Simulation summary

ordered Y2Si0.5Ge0.5Te (P2/m, monoclinic), Bi_Te (site 1 of 2), 1 in 8; DFT (LDA); DOS near E_F (about ±0.4 eV): 0.345 states/eV per atom
ordered ZnS0.375Te0.625 (Pm, monoclinic), neutral V_Zn (site 1 of 8), 32-atom cell, from the pure elements; hybrid DFT (HSE06) (remark: doubtful: it includes the strain energy of another functional's geometry); formation enthalpy: 3.15 eV
VRh2Ga (P4/mmm, tetragonal), Au_Rh, 1 in 16; r2SCAN+SOC; DOS near E_F (about ±0.4 eV): 0.599 states/eV per atom
Pt2Al3 (P-3m1, trigonal); r2SCAN+rVV10; DOS near E_F (about ±0.4 eV): 0.184 states/eV per atom
BaCo2F6 (P-31m, trigonal); PBEsol+DMFT; largest long-lived d-shell local moment in the paramagnetic state: 2.931 μ_B; instantaneous d-shell moment (maximum over sites): 2.942 μ_B
PtSi2 (Pnnm, orthorhombic), Sn_Pt, 1 in 8; vdW-DF-C09; DOS near E_F (about ±0.4 eV): 0.281 states/eV per atom
PtAg8 (I4/mmm, tetragonal), (001) surface, 8.0 Å film; r2SCAN+SOC; work function φ: 4.32 eV
RbAgGaF6 (C2, monoclinic), (100) surface, 8.6 Å film; DFT-PBEsol; work function φ: 6.87 eV
ordered Ba0.5Ca0.5N2 (C2, monoclinic); DFT-PBEsol; DOS near E_F (about ±0.4 eV): 0.459 states/eV per atom
ordered Ga0.25Al0.75P0.5As0.5 (P-4m2, tetragonal), Sn_Al (next to 4 As), 1 in 12; DFT (r2SCAN); lattice parameter a: 3.963 Å; c lattice constant: 11.17 Å; ⟨d⟩ from the doped site to its 4 NNs: 2.632 Å; relative change in volume per atom: 1.520 %
Mg8Au3Bi2 (Cmmm, orthorhombic), neutral V_Mg (11-fold site), 26-atom cell; r2SCAN+rVV10; DOS near E_F (about ±0.4 eV): 0.298 states/eV per atom
V11Fe (Immm, orthorhombic); r2SCAN+rVV10; DOS near E_F (about ±0.4 eV): 1.301 states/eV per atom